Calculated properties

With r2SCAN ΔSCF on r2SCAN+rVV10 geometries, we obtain for an N atom (bonded to N, and to N of the surface) of intact adsorbed N2O on clean (10-10) surface of AlN (surface coverage 1.08 nm⁻²) (remark: not checked against measurements) a N 1s binding energy shift relative to N bonded to N in gas-phase N<sub>2</sub>O of -3.61 eV, an initial-state contribution to the N 1s core-level shift relative to N bonded to N in gas-phase N<sub>2</sub>O of -0.67 eV and a final-state part of ΔBE(N 1s) vs. N bonded to N in N<sub>2</sub>O(g) of -2.94 eV.
With r2SCAN ΔSCF on r2SCAN+rVV10 geometries, we obtain for an N atom (bonded to 2 C and Sb, and to Cu of the surface; one of 2 alike) of intact adsorbed Sb(NMe2)3 on pristine Cu(111) (surface coverage 1.14 nm⁻²) (remark: not checked against measurements) a core-level N 1s binding-energy shift (relative to N bonded to 2 C and Sb in gaseous Sb(NMe2)3, after adding the adsorbate-free surface's work function) of -1.03 eV, an initial-state part of the N 1s shift (relative to N bonded to 2 C and Sb in gaseous Sb(NMe2)3, after adding the adsorbate-free surface's work function) of 1.53 eV and a final-state (screening) part of the N 1s shift (relative to N bonded to 2 C and Sb in gaseous Sb(NMe2)3, after adding the adsorbate-free surface's work function) of -2.56 eV.
With r2SCAN ΔSCF on HSE06 geometries, we obtain for an N atom (bonded to 3 Ga at 1.85 Å; 2.1 Å from the defect's centre; 3.5 Å into the GaN from the interface at the N face (000-1) of GaN) at a Ga vacancy (charge -2; spin moment 1 μB; 4.2 Å into the GaN from the interface at the N face (000-1) of GaN) in a stack of Al<sub>2</sub>O<sub>3</sub> on (0001)-oriented GaN (remark: atoms' shifts narrowly missed their lab check; one small model of the interface; the glass has partly ordered; the mean of any spin-split line) an E<sub>B</sub>(N 1s, with defect) − E<sub>B</sub>(N 1s, same atom without defect) of -2.12 eV.
Calculations on an N atom (in C6H16HfN2; bonded to 2 C and Hf, and to Zr of the surface) of the adsorbed product of the step O-H* + O-Hf(NEtMe)3* → (O)2Hf(NEtMe)2* + HNEtMe (earlier: Hf(NEtMe)4 binds at O-H and loses NEtMe as HNEtMe) on monoclinic ZrO<sub>2</sub>(001) hydroxylated to 7.5 bridged OH groups/nm² (surface coverage 0.93 nm⁻²) with r2SCAN ΔSCF on r2SCAN+rVV10 geometries (remark: not checked against measurements; the product may have lower forms) yield a N 1s BE shift with respect to N attached to 2 C and one Hf in gas-phase tetrakis(ethylmethylamino)hafnium of -0.08 eV, a nitrogen 1s chemical shift (initial-state part only) vs. N bonded to 2 C and Hf in gas-phase tetrakis(ethylmethylamino)hafnium of 0.84 eV and a final-state term ΔE<sub>final</sub> of the N 1s binding-energy shift from N with 2 C and one Hf as nearest neighbours in Hf(NEtMe)4 vapour of -0.92 eV.
Calculations on an N atom (in C4H12NOSi; bonded to H, C and Si; accepting an H bond from O, donating an H bond to O) of the adsorbed product of the step O-SiH2(NHtBu)* + OH → O-SiH(NHtBu)(OH)* + H (earlier: SiH2(NHtBu)2 binds at O-H and loses NHtBu as tBuNH2) on α-cristobalite SiO2(101) with 4.9 single silanols per nm² (coverage 0.61 per nm²) with HSE06 ΔSCF on r2SCAN+rVV10 geometries (remark: not checked against measurements; the product may have lower forms) yield a core-level N 1s binding-energy shift (relative to N bonded to H, C and Si in gaseous SiH2(NHtBu)2) of 0.49 eV.
Calculations on the (Al<sub>Y</sub> + N<sub>O</sub>) complex in bixbyite yttrium oxide (charge -1, on the Y site with 6 O at 2.25 to 2.33 Å, atom: N with 1 Al at 1.91 Å and 3 Y at 2.32 to 2.38 Å, part of the defect) with PBEsol ΔSCF on r2SCAN geometries (remark: such values missed their lab check) yield a N 1s core-level shift with respect to N_O in the -1 charge state of 0.29 eV.
Calculations on an N atom (in C8H23HfN4; bonded to 2 C and Hf, and to C of the surface) of reacted Hf(NMe2)4 (split into C8H23HfN4 (on C) and H (on C)) on diamond(100)-2×1, clean, symmetric-dimer model (surface coverage 0.99 nm⁻²) with r2SCAN ΔSCF on r2SCAN+rVV10 geometries (remark: not checked against measurements; other products may be lower) yield a core-level shift (CLS) of N 1s referenced to the N atom with 2 C and one Hf as nearest neighbors in an isolated Hf(NMe2)4 molecule of 1.88 eV, a nitrogen 1s chemical shift (initial-state part, relative to nitrogen bonded to 2 C and Hf in TDMAH vapour) of 3.12 eV and a screening component of ΔE<sub>B</sub>(N 1s) vs. N bound to 2 C and Hf in TDMAH vapor of -1.24 eV.
Calculations on the (Mg<sub>Ga</sub> + Li<sub>i</sub>) complex in wurtzite gallium nitride (space group P6<sub>3</sub>mc) (charge 0, atom: N with 1 Li at 1.94 Å, 3 Ga at 1.94 to 1.95 Å and 1 Mg at 2.11 Å, 1.9 Å from the defect) with r2SCAN ΔSCF (remark: such values missed their lab check) yield a N 1s core-level shift relative to the perfect crystal of -0.33 eV, an initial-state term of ΔE<sub>B</sub>(N 1s) (defective minus perfect crystal) of -0.41 eV and a final-state contribution to the N 1s core-level shift relative to the perfect crystal of 0.08 eV.
With r2SCAN ΔSCF, we obtain for the (S<sub>C</sub> + N<sub>i</sub>) complex in 4H-silicon carbide (space group P6<sub>3</sub>mc) (4H polytype, charge +1, on the C site with 4 Si at 1.88 to 1.90 Å, atom: N with 1 C at 1.43 Å and 2 Si at 1.64 to 1.90 Å, part of the defect) (remark: such values missed their lab check) a N 1s core-level shift with respect to N_C in the +1 charge state of -2.19 eV, an initial-state contribution to the N 1s core-level shift relative to substitutional N on the C site in charge state +1 of -2.29 eV and a final-state contribution to the N 1s core-level shift relative to N on the C site in charge state +1 of 0.10 eV.
With PBEsol ΔSCF on HSE06 geometries, we obtain for an N atom (bonded to 3 Ga at 1.84 to 1.85 Å; 0.0 Å from the defect's centre; 1.0 Å into the Al0.25Ga0.75N from the interface at the N face (000-1) of Al0.25Ga0.75N) at an N dangling bond (backed by three Ga) (charge -1; 1.0 Å into the Al0.25Ga0.75N from the interface at the N face (000-1) of Al0.25Ga0.75N) in a stack of polar-oriented Al<sub>0.25</sub>Ga<sub>0.75</sub>N with Si<sub>3</sub>N<sub>4</sub> overlayers (remark: atoms' shifts narrowly missed their lab check; one small model of the interface) a N 1s XPS peak shift towards higher binding energy from the mean peak position inside defect-free Al<sub>0.25</sub>Ga<sub>0.75</sub>N of -1.38 eV, an initial-state N 1s CLS vs. the mean line of the defect-free Al<sub>0.25</sub>Ga<sub>0.75</sub>N interior of -1.31 eV and a core-hole relaxation part of the N 1s chemical shift with respect to the mean line inside the defect-free Al<sub>0.25</sub>Ga<sub>0.75</sub>N of -0.07 eV.
Calculations on an N atom (bonded to 3 Ga at 1.83 to 1.84 Å; 0.0 Å from the defect's centre; 1.0 Å into the GaN from the interface at the N face (000-1) of GaN) at an N dangling bond (backed by three Ga) (charge -1; 1.0 Å into the GaN from the interface at the N face (000-1) of GaN) in a stack of polar-oriented GaN with SiO<sub>2</sub> overlayers with r2SCAN ΔSCF on HSE06 geometries (remark: atoms' shifts narrowly missed their lab check; one small model of the interface) yield an E<sub>B</sub>(N 1s, with defect) − E<sub>B</sub>(N 1s, same atom without defect) of -2.62 eV.
Calculations on an N atom (bonded to 2 H and C) of gaseous isopropylamine (iPrNH2) (isolated molecule) with CCSD(T) with a fixed core hole on r2SCAN+rVV10 geometries yield a XPS chemical shift of N 1s vs. N bonded to 3 H in NH<sub>3</sub>(g) of -0.75 eV.
With PBEsol ΔSCF on HSE06 geometries, we obtain for an N atom (bonded to 2 Si at 1.63 Å with an angle of 121°; 3.8 Å from the defect's centre; 3.4 Å into the amorphous Si3N4 from the interface) at a Si dangling bond (backed by three N) with B in place of the Si (charge -2; 6.6 Å into the amorphous Si3N4 from the interface) in a stack of SiO<sub>2</sub> on the Si<sub>3</sub>N<sub>4</sub> substrate (remark: atoms' shifts narrowly missed their lab check; one small model of the interface; its carriers may lie in a trap of the stack's own) an E<sub>B</sub>(N 1s, with defect) − E<sub>B</sub>(N 1s, same atom without defect) of -2.92 eV, an initial-state component of the N 1s CLS vs. the same atom in the defect-free cell of -2.75 eV and a final-state relaxation contribution to the N 1s BE shift vs. the same atom with no defect of -0.17 eV.
With r2SCAN ΔSCF on r2SCAN+rVV10 geometries, we obtain for an N atom (bonded to 2 C and Zr, and to Ta of the surface; N-C 1.47 Å, N-Zr 2.40 Å, N-surface Ta 2.31 Å; one of 2 alike) of intact adsorbed ZrCp(NMe2)3 on uncovered, distorted (100) face of TaN in its cubic phase (surface coverage 0.65 nm⁻²) (remark: not checked against measurements; the thin slab distorts; the surface is metastable, as it has a lower form; the slab is probably too thin, so it may be 0.4 eV off) a core-level N 1s binding-energy shift (relative to N bonded to 2 C and Zr in gaseous ZrCp(NMe2)3, a mean over 3 such atoms, after adding the adsorbate-free surface's work function) of -0.41 eV, an initial-state part of the N 1s shift (relative to N bonded to 2 C and Zr in gaseous ZrCp(NMe2)3, a mean over 3 such atoms, after adding the adsorbate-free surface's work function) of 1.52 eV and a final-state (screening) part of the N 1s shift (relative to N bonded to 2 C and Zr in gaseous ZrCp(NMe2)3, a mean over 3 such atoms, after adding the adsorbate-free surface's work function) of -1.93 eV.
Calculations on an N atom (bonded to 1 Al at 1.90 Å and 3 Ga at 1.95 to 1.97 Å; 3.9 Å from the defect's centre; 5.9 Å into the Al0.25Ga0.75N from the interface at the N face (000-1) of Al0.25Ga0.75N) at interstitial H (charge -1; 4.5 Å into the Al0.25Ga0.75N from the interface at the N face (000-1) of Al0.25Ga0.75N) in a stack of polar-oriented Al<sub>0.25</sub>Ga<sub>0.75</sub>N with SiO<sub>2</sub> overlayers with PBEsol ΔSCF on HSE06 geometries (remark: atoms' shifts narrowly missed their lab check; one small model of the interface) yield a N 1s XPS peak shift towards higher binding energy from the mean peak position inside defect-free Al<sub>0.25</sub>Ga<sub>0.75</sub>N of -0.27 eV, an initial-state N 1s CLS vs. the mean line of the defect-free Al<sub>0.25</sub>Ga<sub>0.75</sub>N interior of -0.27 eV and a core-hole relaxation part of the N 1s chemical shift with respect to the mean line inside the defect-free Al<sub>0.25</sub>Ga<sub>0.75</sub>N of 0.00 eV.
Calculations on an N atom (bonded to O, and to 3 Al of the surface) of intact adsorbed NO on bare Al(111) (coverage 0.91 per nm²) with r2SCAN ΔSCF on r2SCAN+rVV10 geometries (remark: not checked against measurements; at best metastable, as a reacted form is lower) yield a N 1s BE shift from N with 3 bonded H neighbors in NH<sub>3</sub> vapor (WF of the adsorbate-free surface added) of -3.95 eV, an initial-state N 1s binding energy shift (vs. N bound to 3 H in gaseous NH<sub>3</sub>, work function of the adsorbate-free surface added) of 1.29 eV and a final-state (FS) term of the N 1s CLS (ref. N bound to 3 H in NH<sub>3</sub> gas, adsorbate-free surface WF added) of -5.24 eV.
With r2SCAN ΔSCF on r2SCAN+rVV10 geometries, we obtain for an N atom (bonded to 2 C and Sn, and to Ga of the surface) of intact adsorbed Sn(NMe2)4 on clean (110) surface of GaAs (surface coverage 0.74 nm⁻²) (remark: not checked against measurements; partly dissociated, with a bond stretched by over 18%) a ΔE<sub>B</sub>(N 1s) vs. gas-phase Sn[N(CH3)2]4 (N bonded to 2 C and Sn) of 0.35 eV, an initial-state shift ΔE<sub>init</sub>(N 1s) relative to N bonded to 2 C and Sn in a free Sn(NMe2)4 molecule of 2.20 eV and a final-state contribution to the N 1s core-level shift vs. N bonded to 2 C and Sn in gas-phase Sn(NMe2)4 of -1.85 eV.
With r2SCAN ΔSCF on r2SCAN+rVV10 geometries, we obtain for an N atom (in C16H41HfN4; bonded to 2 C and Hf; one of 3 alike) of reacted Hf(NEt2)4 (turned into C16H41HfN4 (with H from the slab, on O)) on hydroxylated monoclinic HfO2(-111), with 2.3 terminal OH and 2.3 bridging OH per nm² (coverage 0.57 per nm²) (remark: not checked against measurements; other products may be lower) a ΔBE(N 1s) relative to N bonded to 2 C and Hf in Hf(NEt2)4(g) of -0.57 eV, an initial-state part of the N 1s shift (relative to N bonded to 2 C and Hf in gaseous Hf(NEt2)4) of 0.30 eV and a final-state (screening) part of the N 1s shift (relative to N bonded to 2 C and Hf in gaseous Hf(NEt2)4) of -0.87 eV.
With HSE06 ΔSCF, we obtain for an N atom (bonded to 3 Si at 1.70 to 1.74 Å; 2.4 Å from the defect's centre; 2.1 Å into the amorphous Si4O5N2 from the interface) at a Si dangling bond (backed by two N and one O) with added Cl (charge 0; 2.3 Å into the amorphous Si4O5N2 from the interface) in a stack of Si<sub>4</sub>O<sub>5</sub>N<sub>2</sub>/Si(001) (remark: atoms' shifts narrowly missed their lab check; one small model of the interface) an E<sub>B</sub>(N 1s, with defect) − E<sub>B</sub>(N 1s, same atom without defect) of 0.16 eV.
With PBEsol ΔSCF on r2SCAN+rVV10 geometries, we obtain for an N atom (bonded to 2 C and Hf, and to Cu of the surface; one of 2 alike) of intact adsorbed HfCp(NMe2)3 on clean (111) surface of Cu<sub>2</sub>O (surface coverage 0.81 nm⁻²) (remark: not checked against measurements; another termination may be more stable; the surface is metastable, as it has a lower form; partly dissociated, with a bond stretched by over 18%) a core-level N 1s binding-energy shift relative to N bonded to 2 C and Hf in gaseous HfCp(NMe2)3, a mean over 3 such atoms of 0.34 eV.
Calculations on an N atom (bonded to 2 C and Ta, and to Ru of the surface; one of 3 alike) of intact adsorbed Ta(NMe2)5 on bare Ru(0001) (coverage 0.99 per nm²) with r2SCAN ΔSCF on r2SCAN+rVV10 geometries (remark: not checked against measurements; at best metastable, as a reacted form is lower) yield a core-level N 1s binding-energy shift (relative to N bonded to 2 C and Ta in gaseous Ta(NMe2)5, a mean over 5 such atoms, after adding the adsorbate-free surface's work function) of 0.52 eV, an initial-state part of the N 1s shift (relative to N bonded to 2 C and Ta in gaseous Ta(NMe2)5, a mean over 5 such atoms, after adding the adsorbate-free surface's work function) of 2.72 eV and a final-state (screening) part of the N 1s shift (relative to N bonded to 2 C and Ta in gaseous Ta(NMe2)5, a mean over 5 such atoms, after adding the adsorbate-free surface's work function) of -2.20 eV.
With HSE06 ΔSCF, we obtain for an N atom (bonded to 3 Ge at 1.82 to 1.88 Å; 3.7 Å from the defect's centre; 0.9 Å into the amorphous GeO2 from the interface) at a Ge dangling bond (backed by three Ge) (charge 0; spin moment 1 μB; 0.9 Å into the Ge from the interface) in a stack of model of the nitrided Ge(001)–GeO<sub>2</sub> interface (remark: atoms' shifts narrowly missed their lab check; one small model of the interface; the mean of any spin-split line) an E<sub>B</sub>(N 1s, with defect) − E<sub>B</sub>(N 1s, same atom without defect) of -0.04 eV.
With RPBE ΔSCF on r2SCAN+rVV10 geometries, we obtain for an N atom (in C8H24N4Ta; bonded to 2 C and Ta, and to W of the surface; one of 3 alike) of the adsorbed product of the step Ta(NMe2)5 → Ta(NMe2)4* + NMe2* on pristine W(110) (surface coverage 0.88 nm⁻²) (remark: not checked against measurements; the product may have lower forms) a core-level N 1s binding-energy shift (relative to N bonded to 2 C and Ta in gaseous Ta(NMe2)5, a mean over 5 such atoms, after adding the adsorbate-free surface's work function) of 1.07 eV.
Calculations on an N atom (bonded to 2 H and C, and to Ir of the surface) of intact adsorbed tBuNH2 on bare Ir(111) (coverage 0.98 per nm²) with RPBE ΔSCF on r2SCAN+rVV10 geometries (remark: not checked against measurements) yield a core-level N 1s binding-energy shift (relative to N bonded to 2 H and C in gaseous tBuNH2, after adding the adsorbate-free surface's work function) of 0.43 eV.